DFT results

With PBEsol, we obtain for TiRhCu2 (space group I4/mmm) a formation enthalpy of -0.40 eV per atom.